Computed values

At the r2SCAN+rVV10 level, monoclinic (P21/c) ZrO2 with Ga on 6.25% of the cation sites and Ta on 6.25% of the cation sites (stress-free, one quasi-random Zr28Ga2Ta2O64 cell) shows a mean Bader net atomic charge on gallium of 2.02 e, a mean Bader net atomic charge on zirconium of 2.68 e, a mean Bader net atomic charge on tantalum of 3.04 e and a mean Bader net atomic charge on oxygen of -1.33 e.
At the r2SCAN+rVV10 level, wurtzite GaN with 16.7% Sc on the cation sublattice, the Sc atoms filling neighboring basal planes in turn (Ga40Sc8N48 cell at its equilibrium lattice parameters) shows a mean Bader net atomic charge on gallium of 1.66 e, a mean Bader net atomic charge on scandium of 1.87 e and a mean Bader net atomic charge on nitrogen of -1.69 e.
According to r2SCAN+rVV10, zinc-blende-type Ga0.75Sc0.25N alloyed with B at a cation fraction of 2.08% (no applied stress, one SQS realization with cell contents Ga35Sc12BN48) has a mean Bader net atomic charge on gallium of 1.62 e, a mean Bader net atomic charge on scandium of 1.88 e, a mean Bader net atomic charge on boron of 2.19 e and a mean Bader net atomic charge on nitrogen of -1.70 e.
At the r2SCAN+rVV10 level, GaN, layered hexagonal structure, planar layers (constrained) (epitaxially strained to the (0001) plane of the wurtzite phase at -2% biaxial strain) shows a mean Bader net atomic charge on gallium of 1.70 e and a mean Bader net atomic charge on nitrogen of -1.70 e.
According to r2SCAN+rVV10, Y-substituted GaN in the layered hexagonal phase, kept flat, with Y at 16.7% cation-site occupancy (ε_xx = ε_yy = +3% referred to the wurtzite phase's (0001) plane, one SQS realization, Ga40Y8N48) has a mean Bader net atomic charge on gallium of 1.66 e, a mean Bader net atomic charge on yttrium of 2.00 e and a mean Bader net atomic charge on nitrogen of -1.72 e.
At the r2SCAN+rVV10 level, La-substituted GaN in the layered hexagonal phase, kept flat, with La at 33.3% cation-site occupancy (no applied stress, one SQS realization with cell contents Ga32La16N48) shows a mean Bader net atomic charge on gallium of 1.57 e, a mean Bader net atomic charge on lanthanum of 1.86 e and a mean Bader net atomic charge on nitrogen of -1.67 e.
At the r2SCAN+rVV10 level, antipolar orthorhombic (Pbca) Hf0.5Zr0.5O2 with Ga on 6.25% of the cation sites and compensating vacancies on 1.56% of the O sites (clamped to the polar phase's (001) plane at -2% biaxial strain, in its own lowest orientation, one quasi-random Hf15Zr15Ga2O63 cell) shows a mean Bader net atomic charge on gallium of 2.00 e, a mean Bader net atomic charge on hafnium of 2.73 e, a mean Bader net atomic charge on zirconium of 2.68 e and a mean Bader net atomic charge on oxygen of -1.35 e.
At the r2SCAN+rVV10 level, Yb-substituted GaN in the layered hexagonal phase, kept flat, with Yb at 33.3% cation-site occupancy (no applied stress, one SQS realization with cell contents Ga32Yb16N48) shows a mean Bader net atomic charge on gallium of 1.64 e, a mean Bader net atomic charge on ytterbium of 1.94 e and a mean Bader net atomic charge on nitrogen of -1.74 e.
According to r2SCAN+rVV10, wurtzite GaN co-doped with Zn (16.7% of cation sites) and Zr (16.7% of cation sites) (film orientation (0001), 0% biaxial strain, Ga32Zn8Zr8N48 simulation cell, one quasi-random structure) has a mean Bader net atomic charge on gallium of 1.65 e, a mean Bader net atomic charge on zinc of 1.10 e, a mean Bader net atomic charge on zirconium of 2.30 e and a mean Bader net atomic charge on nitrogen of -1.67 e.
At the r2SCAN+rVV10 level, rock salt GaN with Dy on 25% of the cation sites (stress-free, one quasi-random Ga36Dy12N48 cell) shows a mean Bader net atomic charge on gallium of 1.63 e, a mean Bader net atomic charge on dysprosium of 1.95 e and a mean Bader net atomic charge on nitrogen of -1.71 e.
According to r2SCAN+rVV10, zinc blende Ga0.75Sc0.25N with B on 12.5% of the cation sites (stress-free, one quasi-random Ga30Sc12B6N48 cell) has a mean Bader net atomic charge on gallium of 1.62 e, a mean Bader net atomic charge on scandium of 1.88 e, a mean Bader net atomic charge on boron of 2.23 e and a mean Bader net atomic charge on nitrogen of -1.76 e.
At the r2SCAN+rVV10 level, hexagonal wurtzite GaN with 4.17% anion-site P doping (Ga48P2N46 cell at its equilibrium lattice parameters) shows a mean Bader net atomic charge on gallium of 1.64 e, a mean Bader net atomic charge on nitrogen of -1.66 e and a mean Bader net atomic charge on phosphorus of -1.14 e.
At the r2SCAN+rVV10 level, layered hexagonal (held flat) Ga0.75Sc0.25N with O on 6.25% of the anion sites and compensating vacancies on 2.08% of the cation sites (stress-free, one quasi-random Ga35Sc12N45O3 cell) shows a mean Bader net atomic charge on gallium of 1.69 e, a mean Bader net atomic charge on scandium of 1.91 e, a mean Bader net atomic charge on nitrogen of -1.73 e and a mean Bader net atomic charge on oxygen of -1.35 e.
According to r2SCAN+rVV10, wurtzite GaN with Ca on 4.17% of the cation sites and Zr on 4.17% of the cation sites (stress-free, one quasi-random Ga44Ca2Zr2N48 cell) has a mean Bader net atomic charge on gallium of 1.66 e, a mean Bader net atomic charge on calcium of 1.45 e, a mean Bader net atomic charge on zirconium of 2.31 e and a mean Bader net atomic charge on nitrogen of -1.68 e.
According to r2SCAN+rVV10, cubic rocksalt (B1) Al0.75Sc0.25N with 33.3% gallium substitution on the cation sublattice (no applied stress, one SQS realization with cell contents Al20Ga16Sc12N48) has a mean Bader net atomic charge on gallium of 1.73 e, a mean Bader net atomic charge on scandium of 1.91 e, a mean Bader net atomic charge on aluminum of 2.52 e and a mean Bader net atomic charge on nitrogen of -2.10 e.
According to r2SCAN+rVV10, zinc blende GaN with Zn on 8.33% of the cation sites and Ti on 8.33% of the cation sites (stress-free, one quasi-random Ga40Zn4Ti4N48 cell) has a mean Bader net atomic charge on gallium of 1.65 e, a mean Bader net atomic charge on titanium of 2.03 e, a mean Bader net atomic charge on zinc of 1.11 e and a mean Bader net atomic charge on nitrogen of -1.64 e.
According to r2SCAN+rVV10, wurtzite GaN with Sc on 50% of the cation sites ((0001) film at +1% biaxial strain, one quasi-random Ga24Sc24N48 cell) has a mean Bader net atomic charge on gallium of 1.63 e, a mean Bader net atomic charge on scandium of 1.89 e and a mean Bader net atomic charge on nitrogen of -1.76 e.
At the r2SCAN+rVV10 level, layered hexagonal (held flat) GaN with Gd on 8.33% of the cation sites (clamped to the wurtzite phase's (0001) plane at +1% biaxial strain, one quasi-random Ga44Gd4N48 cell) shows a mean Bader net atomic charge on gallium of 1.68 e, a mean Bader net atomic charge on gadolinium of 1.90 e and a mean Bader net atomic charge on nitrogen of -1.70 e.
At the r2SCAN+rVV10 level, wurtzite GaN doped with 25% Gd on the cation sites (no applied stress, one SQS realization with cell contents Ga36Gd12N48) shows a mean Bader net atomic charge on gallium of 1.62 e, a mean Bader net atomic charge on gadolinium of 1.89 e and a mean Bader net atomic charge on nitrogen of -1.69 e.
According to r2SCAN+rVV10, t-Hf0.5Zr0.5O2:Ga (P42/nmc) with 12.5% Ga on the cation sublattice and 3.12% charge-compensating V_O on the O sublattice (on a (001) polar-phase template at 0% epitaxial strain, in its own energetically favored orientation, one Hf14Zr14Ga4O62 quasirandom configuration) (remark: the tetragonal cell is distorted, and is tetragonal only on average) has a mean Bader net atomic charge on gallium of 1.98 e, a mean Bader net atomic charge on hafnium of 2.73 e, a mean Bader net atomic charge on zirconium of 2.69 e and a mean Bader net atomic charge on oxygen of -1.35 e.
At the r2SCAN+rVV10 level, polar o-ZrO2 co-doped on the cation sublattice with Ga (12.5%) and Ta (12.5%) (no applied stress, one SQS realization with cell contents Zr24Ga4Ta4O64) shows a mean Bader net atomic charge on gallium of 2.01 e, a mean Bader net atomic charge on zirconium of 2.69 e, a mean Bader net atomic charge on tantalum of 3.03 e and a mean Bader net atomic charge on oxygen of -1.32 e.
At the r2SCAN+rVV10 level, wurtzite GaN co-doped with Mg (16.7% of cation sites) and Ti (16.7% of cation sites) (no applied stress, one SQS realization with cell contents Ga32Mg8Ti8N48) shows a mean Bader net atomic charge on gallium of 1.65 e, a mean Bader net atomic charge on magnesium of 1.70 e, a mean Bader net atomic charge on titanium of 2.04 e and a mean Bader net atomic charge on nitrogen of -1.73 e.
At the r2SCAN+rVV10 level, wurtzite GaN co-doped with Ca (8.33% of cation sites) and Si (8.33% of cation sites) (no applied stress, one SQS realization with cell contents Ga40Ca4Si4N48) shows a mean Bader net atomic charge on gallium of 1.66 e, a mean Bader net atomic charge on calcium of 1.44 e, a mean Bader net atomic charge on silicon of 3.12 e and a mean Bader net atomic charge on nitrogen of -1.76 e.
According to r2SCAN+rVV10, wurtzite Al0.83Sc0.17N doped with 50% Ga on the cation sites (no applied stress, one SQS realization with cell contents Ga24Al16Sc8N48) has a mean Bader net atomic charge on gallium of 1.65 e, a mean Bader net atomic charge on aluminum of 2.50 e, a mean Bader net atomic charge on scandium of 1.89 e and a mean Bader net atomic charge on nitrogen of -1.97 e.